First-principles data

compound	symmetry	case	functional	remark	result
tetragonal NiCuW$_{2}$	P4/mmm	-	hybrid DFT (HSE06)	-	bulk modulus 260 GPa
hexagonal CdBaOSe	P6$_{3}$mc	+0.75% isotropic strain within the (0001) plane	DFT (LDA)	-	lowest optical phonon at the zone centre (negative if imaginary) 44.64 cm⁻¹; mean electronic relative permittivity 5.805; long-wavelength refractive index (mean over directions) 2.409; birefringence (extraordinary less ordinary index) -0.295
rhombohedral SrPH	R3m	-	B3PW91	-	calculated band gap 2.12 eV
orthorhombic Li$_{2}$RbCsCl$_{4}$	Amm2	-	rSCAN	doubtful: it includes the strain energy of another functional's geometry	formation energy -2.14 eV per atom
cubic ZrHf$_{3}$CN$_{3}$	Pm$\bar{3}$m	+0.8% isotropic strain within the (110) plane	hybrid DFT (HSE06)	-	volume 12.0 Å³ per atom
hafnium lead carbide MAX phase	-	-1.5% isotropic strain within the (0001) plane	PET-MAD-S 1.6 (machine-learned potential)	-	energy relative to the unstrained cell 6.485 meV/atom; mean in-plane stress, positive in tension -3.972 GPa
orthorhombic NiIrSi$_{2}$	Pmm2	-	DFT (r2SCAN)	-	formation energy -0.50 eV per atom
cubic InZnCu	F$\bar{4}$3m	with the lattice vectors of PtZnIn	PET-OMAD-S (machine-learned potential)	-	lowest optical phonon at the zone centre (negative if imaginary) 98.80 cm⁻¹
PdPt5Cu2	I4/mmm	-	EAM (force field)	-	shear modulus (Hill average) 72.88 GPa; Young's modulus (Hill average) 199.7 GPa; highest zone-centre vibration of the computed cell 221.5 cm⁻¹; energy of mixing from Pd3Cu and Pt3Cu in the Pm-3m structure 11.61 meV/atom; Poisson's ratio (Hill average) 0.370; longitudinal speed of sound in a polycrystal 4.423 km/s
hexagonal BiCu$_{2}$Ca$_{2}$As	P$\bar{6}$m2	-	r2SCAN+D3(BJ)	-	density of states within about 0.2 eV of the Fermi level 0.117 states/eV per atom
tetragonal Ti$_{3}$HfP$_{2}$	I4mm	-	r2SCAN+SOC	-	volume 15.4 Å³ per atom
rhombohedral NbCd$_{2}$YO$_{6}$	R3	-	hybrid DFT (HSE06)	-	calculated smallest direct gap 4.178 eV